DFT results

compound, symmetry, functional, modulus of rigidity (G) [GPa], Young's modulus [GPa]
La4As3, I-43d, DFT-r2SCAN, 31, 81
Bi2O2(SO4), Pnma, r2SCAN+rVV10, 32, 88